Computed values

When DyKS2 (R-3m, no. 166) is calculated with r2SCAN+rVV10 and r2SCAN, the Fröhlich polaron constant α of conduction electrons is 1.93, the polaron binding energy E_pol (electron) is 71 meV, the conduction-band polaron mass is 0.81 m_e, the Fröhlich α (holes) is 2.24, the E_b (hole polaron) is 83 meV and the polaron-renormalised hole mass is 1.3 m_e. When Sr5N2Se2 (C2/m) (at 300 K) is calculated with r2SCAN+rVV10, the κ_L is 2.0 W/(m K), the lattice thermal conductivity κ_pure of isotopically pure material is 2.0 W/(m K), the lattice thermal conductivity at a crystallite size of 100 nm is 1.5 W/(m K), the phonon thermal diffusivity is 1.4 mm²/s, the isochoric heat capacity per unit volume is 1.49 MJ/(m³ K) and the heat-capacity-weighted relative anharmonic linewidth (% of phonon frequency) is 4.6. We ran r²SCAN on AlCaO6ScSi (C2, no. 5) (at 300 K) and found that its κ_L is 6.0 W/(m K), its lattice thermal conductivity κ_pure of isotopically pure material is 6.0 W/(m K), its lattice thermal conductivity at a crystallite size of 100 nm is 4.4 W/(m K), its phonon thermal diffusivity is 2.5 mm²/s, its isochoric heat capacity per unit volume is 2.43 MJ/(m³ K) and its heat-capacity-weighted relative anharmonic linewidth (% of phonon frequency) is 1.5. When BMgO3Rb (P2_13, no. 198) is calculated with r²SCAN, the centre of the most intense infrared absorption band is 1336 cm⁻¹, the integrated molar absorption coefficient of the strongest IR band is 1697 km/mol, the total integrated IR intensity is 3006 km/mol and the maximum polar-mode LO frequency ω_LO is 1391 cm⁻¹. We ran HSE on Ca2O3Zn (Cmc2_1, no. 36) and found that its ion-clamped dielectric constant is 3.18, its index of refraction (n) is 1.78, its birefringence δ is 0.020, its R (below E_g) is 0.079 and its α_e is 8.85 Å³ per formula unit. When AsSc2Se (P6_3/mmc, no. 194) is calculated with r²SCAN, the temperature coefficient of resistivity at 300 K is 0.38 % per K, the specific electrical resistance at 77 K is 3.0 uOhm cm, the resistivity of a 8 nm nanowire along the most favorable of the three axes at 300 K is 32 uOhm cm, the current-weighted average electron MFP ⟨ℓ⟩ at 300 K is 6.7 nm, the τ_Drude (300 K) is 14 fs and the electronic contribution to the thermal conductivity at 300 K (Wiedemann–Franz law) is 28 W/(m K). When Se5TeY4 (C2/m, no. 12) (at 600 K) is calculated with r2SCAN+rVV10, the 100 × F_cubic/F_harmonic at classical thermal displacements is 27, the 100 × τ_4ph⁻¹/τ_total⁻¹ for heat-carrying modes is 17 and the wave-like tunneling share of κ_L in percent is 13. When conduction electrons in HfOS (P2_13, no. 198) is calculated with r2SCAN+SOC, the Seebeck coefficient at 300 K and a carrier concentration of 1e+18 cm⁻³ is -616 μV K⁻¹, the Seebeck coefficient at 300 K and a carrier concentration of 1e+19 cm⁻³ is -418 μV K⁻¹, the Seebeck coefficient at 300 K and a carrier concentration of 1e+20 cm⁻³ is -231 μV K⁻¹ and the Seebeck coefficient at 300 K and a carrier concentration of 1e+21 cm⁻³ is -89 μV K⁻¹.